Computed values

PBEsol, Reuss's bound at 300 K gives trigonal HgBaNa2Sb2 (space group P3m1) a Reuss bulk modulus at 300 K by PBEsol of 29 GPa.